Simulation summary

[TM] Co₃Si (space group #194), ε_biax = +3% in the (101̄0) plane: density of states within about 0.2 eV of the Fermi level = 1.052 states/eV per atom, energy relative to the unstrained cell = 28.97 meV/atom, mean in-plane stress, positive in tension = 14.46 GPa
[BLYP] PdCo₃Fe₂ (space group #99): density of states within about 0.2 eV of the Fermi level = 1.130 states/eV per atom, spin polarisation near the Fermi level = -76.49 %, largest spin moment on one atom = 2.783 μB
[HSEsol] NiIrCa₂ (space group #160), in the unit cell of Sr₂IrNi: density of states within about 0.2 eV of the Fermi level = 0.563 states/eV per atom, mean Fermi velocity = 4.479 10⁵ m/s
[GGA-PBEsol] RuBaAs (space group #129), in the unit cell of BaRuP: density of states within about 0.2 eV of the Fermi level = 0.767 states/eV per atom
[r²SCAN] Cu₂YLa (space group #38): density of states within about 0.2 eV of the Fermi level = 0.839 states/eV per atom, mean Fermi velocity = 2.897 10⁵ m/s, Drude plasma energy (mean over directions) = 3.262 eV, resistivity times mean free path, ρλ (mean over directions) = 17.87 10⁻¹⁶ Ω m²
[HSE] AlAuTa₂ (space group #123): density of states within about 0.2 eV of the Fermi level = 0.448 states/eV per atom, mean Fermi velocity = 4.659 10⁵ m/s, shear modulus (Hill average) = 79.95 GPa, Young's modulus (Hill average) = 210.0 GPa, elastic constant C11 = 355.1 GPa, elastic constant C12 = 82.79 GPa
[DFT-LDA] ScSrBa₂ (space group #99): density of states within about 0.2 eV of the Fermi level = 1.379 states/eV per atom, mean Fermi velocity = 2.159 10⁵ m/s
[r²SCAN+SOC] SnPbSi (space group P-3m1), on the lattice of SnGeSi: density of states within about 0.2 eV of the Fermi level = 0.301 states/eV per atom
[r²SCAN] VB2 (space group R-3m), on the lattice of WB2: density of states within about 0.2 eV of the Fermi level = 0.537 states/eV per atom, mean Fermi velocity = 4.034 10⁵ m/s
[LAK] TiVPd2Si4 (space group P4/mmm): density of states within about 0.2 eV of the Fermi level = 0.560 states/eV per atom
[LDA (VWN)] MgRhNi2C (space group P4/mmm), on the lattice of MgCoNi2C: density of states within about 0.2 eV of the Fermi level = 0.418 states/eV per atom, largest spin moment on one atom = 0.000 μB
[mBEEF] AlIr₂ZrY (space group #119), [001] axis strained by +2.4%, remaining dimensions unchanged: density of states within about 0.2 eV of the Fermi level = 0.697 states/eV per atom, energy relative to the unstrained cell = 8.198 meV/atom, uniaxial stress, positive in tension = 5.464 GPa